First-principles data

formula  symmetry  case  theory  remark  result
silicon-doped HfO2 in the polar Pca2_1 phase, Si on 6.25% of cation sites  -  (111) layer biaxially strained by -2%, one Hf30Si2O64 quasirandom cell, no configurational averaging  LDA  not checked against measurements  mean static permittivity (at fixed strain) 23.0; static permittivity normal to the film (at fixed strain) 24.9; mean optical permittivity 5.07; static permittivity along the long axis a (at fixed strain) 18.1; static permittivity along b (at fixed strain) 24.1; static permittivity along the polar axis c (at fixed strain) 26.7
the reaction Ir(Me-amd)* → Ir(CH3NC(CH3)NCH2)* + H* on Al/Ir-terminated IrAl(110)  -  Me-amd: N,N'-dimethylacetamidinate  harmonic transition-state theory on rev-vdW-DF2  this method missed its lab check on barriers  log10 of the forward rate constant in s⁻¹ (200 °C) 8.2; log10 of the forward rate constant in s⁻¹ (300 °C) 8.8; log10 of the forward rate constant in s⁻¹ (400 °C) 9.3; log10 of the backward rate constant in s⁻¹ (300 °C, per site at unit coverages) 6.8
Hf on Ga's site with added H near the interface of amorphous HfO2 on amorphous InGaZnO4  -  2.9 Å into the amorphous InGaZnO4 from interface 1  r²SCAN  one site in one model; this method missed its lab check  O-H bond length (charge state +2) 1.009 Å; harmonic O-H stretch wavenumber (charge state +2) 2837 cm-1; anharmonic O-H stretch wavenumber (charge state +2) 2350 cm-1; harmonic O-D stretch wavenumber (charge state +2) 2066 cm-1; anharmonic O-D stretch wavenumber (charge state +2) 1817 cm-1
low-cristobalite SiO2(101) with 4.9 single silanol groups per square nanometre  -  reaction O-AlMe2* + N2H4 → O-AlMe(NHNH2)* + CH4 (co-reactant's ligand exchange; following O-H* + AlMe3 → O-AlMe2* + CH4; the grafted Al is bonded to one O and one OH of the surface), 1.63 nm² supercell  ωB97M-V//r2SCAN+rVV10 with a CCSD(T) cluster correction  not checked against measurements  adsorption energy before reaction (negative if bound) -1.10 eV; reaction energy (from the separated reactants to the adsorbed products, before desorption) -0.61 eV
gaseous Ir(N2)⁻  -  singlet, anion of: (dinitrogen)iridium  ωB97M-V//ωB97X-D3(BJ)  a ground state's spin is unsure  electronic energy of the triplet relative to the singlet 0.06 eV
low-density amorphous structure of InGaZnO4 at 5.53 grams per cubic centimetre  -  O atom (bonded to 2 In and 1 Ga; 3.26 Å from the defect) at an O vacancy (charge +2; the missing O was bonded to 2 In, 1 Ga and 1 Zn; nearest metals Ga at 2.0 Å, Zn at 2.0 Å, In at 2.2 Å, In at 2.7 Å and In at 2.8 Å)  r²SCAN  such values missed their lab check; a learned potential made the glass  quadrupole coupling C_Q of ¹⁷O 4.83 MHz; field-gradient asymmetry η 0.39
L10 PtZn  -  -  r2SCAN + Boltzmann transport  this method missed its lab check  phonon-limited resistivity at 373 K (along a) 4.60 μΩ cm; phonon-limited resistivity at 373 K (along c) 3.10 μΩ cm; phonon-limited resistivity at 373 K (averaged over directions) 3.96 μΩ cm
monoclinic HfO2  -  Ta substitutional on Hf, ground-state structure at each charge state q  r²SCAN  the supercell may bias an open shell's anisotropy; not checked against measurements  slope of the formation energy with tensile biaxial strain in the (001) plane (charge 0) 48 meV/%; slope of the formation energy with tensile strain under uniaxial stress along [100] (charge 0) 6 meV/%
ferroelectric LiNbO3  R3c  Cu interstitial defect  r²SCAN  -  Bader charge of the Cu atom (defect charge +5) 1.53 e
the aqueous cleavage of the Si-H bond of Si(OSiH3)3-H (a cluster model of silicon's native oxide) by H2F3⁻  -  3 further explicit waters, etchant at 1 mol/L, associative path  r2SCAN-D4/SMD//B3LYP-D4  this method missed its lab check; B3LYP-D4 and ωB97M-V disagree, so the saddle may be misplaced  Gibbs energy barrier at 25 °C (largest rise from the reactants or any minimum reached first) 67.1 kJ/mol; log10 of the Eyring rate per bond in s⁻¹ (25 °C, 1 mol/L of etchant) 1.0
AlN(0001) surface with 3/4 ML NH2 and 1/4 ML NH3 atop Al, after substitution of Br for 1.0 NH2 per nm²  -  1.00 nm² supercell  r2SCAN+rVV10  the polar slab has an unscreened field  mean Bader charge before the modification (surface Al bonded to 1 Br of the added atoms) 2.50 e; mean Bader charge after the modification (surface Al bonded to 1 Br of the added atoms) 2.47 e; mean length of the intact back bonds to N before the modification (surface Al bonded to 1 Br of the added atoms) 1.898 Å; mean length of the intact back bonds to N after the modification (surface Al bonded to 1 Br of the added atoms) 1.870 Å
Mo-for-Al substitution at the Σ5 (310)[001] symmetric tilt grain boundary in RuAl of CsCl type  -  one impurity atom per 0.84 nm²  GGA-PBEsol  not checked against measurements  segregation energy from a substitutional site in bulk RuAl (negative if bound) (most stable site) 0.36 eV
fourth transition state in the aqueous cleavage of the Si-Ge bond of SiH2F-GeH3 (a cluster model of SiGe) by HF2⁻  -  3 further explicit waters, etchant at 1 mol/L, associative path; at this point: 2 H transfers  B3LYP-D4/C-PCM  -  Si-Ge distance (bond to the leaving group) 4.719 Å; magnitude of the imaginary frequency 207 cm-1
a shorted capacitor of wurtzite Al0.67Sc0.33N (0001) between Pt(110) electrodes  -  8 cation planes thick, ordered alloy with zigzag chains of the rarer cation, fcc Pt strained to fit the film, abrupt single-domain model  r2SCAN+rVV10  not checked against measurements  lower principal strain of the electrode to fit the film (positive if tensile) -6.5 %; higher principal strain of the electrode to fit the film (positive if tensile) 1.3 %
zinc-blende Si0.5Ge0.5  F-43m  pair made of a P substitutional on Ge and a B substitutional on Ge, ordered phase of the alloy, minimum-energy defect configuration at each q  HSE  not checked against measurements  lowest principal value of the elastic dipole (positive if it expands the crystal) (charge 0) -15.2 eV; middle principal value of the elastic dipole (positive if it expands the crystal) (charge 0) -15.0 eV; highest principal value of the elastic dipole (positive if it expands the crystal) (charge 0) -14.6 eV
amorphous phase of In-Ga-Zn-O with 1:2:1 cation stoichiometry  -  Ga atom (neighbours O at 1.79, 1.86, 1.86 and 1.90 Å; nearest metal In at 3.11 Å), defect-free, melt-quenched sample 1  r2SCAN ΔSCF  not checked against measurements; a learned potential made the glass  core-level Ga 2p binding-energy shift (relative to its element's mean in the defect-free film) 0.00 eV
amorphous In2O3  -  O atom (of a hydroxyl; neighbours In at 2.23 Å (which has 6 O), In at 2.32 Å (6 O), In at 2.33 Å (6 O); H at 0.970 Å; 0.97 Å from the defect) at interstitial H (charge +1; as a hydroxyl; nearest metals In at 2.5 Å, In at 2.6 Å, In at 2.7 Å, In at 2.8 Å and In at 3.0 Å)  LAK on r2SCAN geometries  such values missed their lab check; a learned potential made the glass  quadrupole coupling C_Q of ¹⁷O -6.45 MHz; field-gradient asymmetry η 0.24
the gas-phase dissociative electron attachment e⁻ + NEt3 → NEt2 + C2H5⁻  -  parent molecule: triethylamine  r2SCAN-D4//ωB97X-D3(BJ)  not checked against measurements  thermochemical threshold energy at 0 K 3.14 eV
gas-phase reaction [Ca(OtBu)2]2 → 2 Ca(OtBu)2  -  -  PBE0-D3(BJ)  not checked against measurements  dissociation enthalpy at 298 K 259.2 kJ/mol; reaction entropy at 298 K and 1 bar 239 J/(mol K)
CCHCHCHC* → CHCHC* + CHC* on Si-terminated TaSi2(10-12)  -  -  harmonic transition-state theory on rev-vdW-DF2  this method missed its lab check on barriers; the surface itself rearranges  log10 of the forward rate constant in s⁻¹ (200 °C) 4.4; log10 of the forward rate constant in s⁻¹ (300 °C) 5.9; log10 of the forward rate constant in s⁻¹ (400 °C) 7.0; log10 of the backward rate constant in s⁻¹ (300 °C, per site at unit coverages) -0.1
gaseous Ti  -  name: titanium atom  ωB97M-V//ωB97X-D3(BJ)  not checked against measurements; a ground state's spin is unsure  adiabatic ionization energy 6.60 eV
Ru(PF3)* dissociation into Ru* and PF3* on P-precovered Ru(0001) (5.9 P/nm²)  -  supercell area of 1.02 nm²  harmonic transition-state theory on RPBE//rev-vdW-DF2  the surface itself rearranges; an adsorbed state may be short-lived; the barrier may be too low, as DFT didn't follow the whole path  log10 of the backward rate constant in s⁻¹ (300 °C, per site at unit coverages) 9.0
CCN* → C2* + N* on Al/Rh-terminated RhAl(110)  -  -  rev-vdW-DF2  -  C-N distance in the transition state (breaking bond) 1.92 Å; magnitude of the transition state's imaginary frequency (rigid slab) 475 cm-1; net Bader charge on the adsorbate in the transition state -2.58 e; zero-point correction to the forward barrier -0.08 eV
an isolated pair of neutral Sr and Pd atoms  -  lowest electronic state found, spin-unrestricted  scalar-relativistic ωB97M-V  unlike r2SCAN's  net number of unpaired spins (0.45 Å apart) 2; net number of unpaired spins (0.6 Å apart) 0.00; net number of unpaired spins (0.7 Å apart) 0.00
C2H6 on mono-F-terminated Si(100)-(2×1), both dimer atoms carrying one F each  -  0.85 intact molecules per nm²  ωB97M-V//r2SCAN+rVV10  not checked against measurements  adsorption energy (negative if bound) -0.20 eV
wurtzite-structure (B4) CoO(0001) with 5.7 bridging OH per nm², standing in for the native oxide of cobalt  -  reaction [C2H3O2]* + Ru(EtCp)2 → EtCp* + [C2H3O2]Ru(EtCp)* (Ru(EtCp)2 = bis(ethylcyclopentadienyl)ruthenium) at a full inhibitor layer of acetic acid (bound by AcOH + OH* → C2H3O2* + H2O; 5.7 per nm²), less one molecule per cell,, 1.40 nm² periodic slab, gas held at 10 Pa  transition-state theory on optB88-vdW//r2SCAN+rVV10  not checked against measurements; from a constrained structure, not a true saddle; this method nearly closes the oxide's gap; with estimated vibrations  log10 of the rate constant of the reaction from the adsorbed state in s⁻¹ (250 °C) -31.5
inward N diffusion at Ir(111)  -  adsorbed nitrogen at 5.2 atoms per nm² (3 per cell), only the most loosely bound atom below the surface, moving from its most favorable site at most 2.15 Å deep to the most favorable one between 2.15 and 4.3 Å deep  r2SCAN+rVV10 + harmonic transition-state theory on rescaled rev-vdW-DF2 geometries and vibrations  not checked against measurements  log10 of the rate constant in s⁻¹ (200 °C) -20.4; log10 of the rate constant in s⁻¹ (300 °C) -14.6; log10 of the rate constant in s⁻¹ (400 °C) -10.4
oxygen vacancy in amorphous In–Ga–Zn–O (In:Ga:Zn = 4:2:3)  -  -  r²SCAN  a learned potential made the glass; not checked against measurements; the RPA puts such levels lower in energy  standard deviation over samples of the transition level (+2/0, between each charge's most stable site) 0.10 eV
clean TiN (100) facet  -  reaction Ru(EtCp)2 → C14H17Ru* + H* (by C-H scission, on the surface's metal atoms; Ru(EtCp)2 = bis(ethylcyclopentadienyl)ruthenium) at a full inhibitor layer of butanethiol (bound by BuSH → C4H9S* + ½ H2; 5.6 per nm²), surface cell area 1.78 nm²  r2SCAN+rVV10  not checked against measurements; from a constrained structure, not a true saddle; its electronic state is in doubt; the inhibitors move aside, over an unknown barrier; the reference layer relaxed to a lower form  activation barrier (from the adsorbed state) 4.28 eV
gas-phase dissociative ionization e⁻ + BMe(OtBu) → B(OtBu)⁺ (as loosely held pieces) + CH3 + 2 e⁻  -  -  B2GP-PLYP-D3(BJ)//ωB97X-D3(BJ)  not checked against measurements  thermochemical threshold energy at 0 K 10.35 eV
amorphous phase of In-Ga-Zn-O with 1:1:4 cation stoichiometry  -  Zn atom (bonded to 4 O; 2.54 Å from the defect) at an O vacancy (charge +2; the missing O was bonded to 1 In and 3 Zn; nearest metals Zn at 1.9 Å, Zn at 2.1 Å, In at 2.2 Å, Zn at 2.5 Å and Zn at 3.6 Å)  r²SCAN  such values missed their lab check; a learned potential made the glass  quadrupole coupling C_Q of ⁶⁷Zn 28.6 MHz; field-gradient asymmetry η 0.31
TiSi2(001) (Strukturbericht C54, clean surface)  -  I atom (bonded to Si, and to Ti of the surface; one of 2 alike) of intact adsorbed SiH2I2, coverage 0.64 × 10¹⁴ cm⁻²  RPBE ΔSCF on r2SCAN+rVV10 geometries  not checked against measurements; the thin slab distorts; the surface is metastable, as it has a lower form; at best metastable, as a reacted form is lower  core-level I 3d5/2 binding-energy shift (relative to I bonded to Si in gaseous SiH2I2, after adding the adsorbate-free surface's work function) -2.15 eV